Simulation summary

r²SCAN+rVV10 predicts that Bi2GeSe4 (R-3m) has an average vibrational frequency of the bismuth atoms of 74 1/cm, an average vibrational frequency of the germanium atoms of 82 1/cm and an average vibrational frequency of the selenium atoms of 120 1/cm.
DFT-r2SCAN gives SrSnSi3O9 (P-6c2) an average vibrational frequency of the strontium atoms of 106 1/cm, an average vibrational frequency of the tin atoms of 217 1/cm, an average vibrational frequency of the silicon atoms of 601 1/cm and an average vibrational frequency of the oxygen atoms of 513 1/cm.
r²SCAN+rVV10 gives Rb2K2HgSb2 (R-3m) an average vibrational frequency of the rubidium atoms of 62 1/cm, an average vibrational frequency of the potassium atoms of 93 1/cm, an average vibrational frequency of the mercury atoms of 66 1/cm and an average vibrational frequency of the antimony atoms of 85 1/cm.
r²SCAN+rVV10 gives TiAt2 (P-3m1) an average vibrational frequency of the titanium atoms of 162 1/cm and an average vibrational frequency of the astatine atoms of 64 1/cm.
DFT-r2SCAN gives CaVOSe2 (C2/m) an average vibrational frequency of the calcium atoms of 182 1/cm, an average vibrational frequency of the vanadium atoms of 200 1/cm, an average vibrational frequency of the oxygen atoms of 399 1/cm and an average vibrational frequency of the selenium atoms of 137 1/cm.
r²SCAN+U gives Mo2Si4O7(PO4)4 (P-1) an average vibrational frequency of the molybdenum atoms of 255 1/cm, an average vibrational frequency of the silicon atoms of 613 1/cm, an average vibrational frequency of the phosphorus atoms of 655 1/cm and an average vibrational frequency of the oxygen atoms of 525 1/cm.
DFT-r2SCAN gives half-Heusler YPdBi (F-43m) an average phonon wavenumber of 117 1/cm, a Debye temperature from the mean phonon frequency of 224 K, a largest gap in the phonon spectrum of 16 1/cm, a vibrational zero-point energy of 21.7 meV/atom and a specific isochoric heat capacity c_v at T = 298 K of 0.180 J/g·K.
DFT-r2SCAN predicts that Cu2Cr3GeS8 (R-3m) has an average vibrational frequency of the copper atoms of 142 1/cm, an average vibrational frequency of the chromium atoms of 229 1/cm, an average vibrational frequency of the germanium atoms of 158 1/cm and an average vibrational frequency of the sulfur atoms of 274 1/cm.
DFT-r2SCAN predicts that BaSrGe (Pnma) has an average phonon wavenumber of 91 1/cm, a Debye temperature from the mean phonon frequency of 174 K, a largest gap in the phonon spectrum of 0 1/cm, a vibrational zero-point energy of 16.8 meV/atom and a specific isochoric heat capacity c_v at T = 298 K of 0.247 J/g·K.
DFT-r2SCAN predicts that BaTb2ZnO5 (Pnma) has an average vibrational frequency of the barium atoms of 97 1/cm, an average vibrational frequency of the terbium atoms of 148 1/cm, an average vibrational frequency of the zinc atoms of 197 1/cm and an average vibrational frequency of the oxygen atoms of 373 1/cm.
DFT-r2SCAN gives Li4OsH6 (R-3c) an average vibrational frequency of the lithium atoms of 314 1/cm, an average vibrational frequency of the osmium atoms of 129 1/cm and an average vibrational frequency of the hydrogen atoms of 1065 1/cm.
r²SCAN+rVV10 predicts that Sr6SeS5 (C2/m) has an average vibrational frequency of the strontium atoms of 122 1/cm, an average vibrational frequency of the selenium atoms of 132 1/cm and an average vibrational frequency of the sulfur atoms of 201 1/cm.